Calculated properties

At the ωB97M-V/SMD//B3LYP-D4 with no outer waters level, [SiO₂(C₆H₅O₃)(OH)]²⁻ in aqueous solution (tetrahedral, singlet, ligand bound by 1 phenolic O; ligand, in any protonation state: maltolate) shows an IAO partial charge of Si of 1.77 e, an intrinsic atomic orbital charge on the maltolate ligand of -0.64 e, a net charge of the coordinated OH group in the intrinsic atomic orbital basis of -0.57 e, a mean IAO charge per oxido ligand of -1.28 e and a most positive IAO partial charge among the hydrogen atoms of 0.393 e.